Calculated properties

ZnPdV2O6 (space group C2/m) | r2SCAN+U | density: 5.27 g/cm³ | energy above competing phases: 59 meV/atom | states at Fermi level: 0.16 per eV per atom
LiAl2SbO6 (space group Pmn21), no spin | r2SCAN+rVV10 | volume: 9.6 Å³/atom
NiSi2Se5F (space group P-1, No. 2) | r2SCAN+rVV10 | density: 4.25 g/cm³ | energy above competing phases: 107 meV/atom | cohesive energy: 3.98 eV/atom | states at Fermi level: 0.25 per eV per atom
BeB10CAs2 (space group Cm, No. 8) | r2SCAN+rVV10 | volume: 9.2 Å³/atom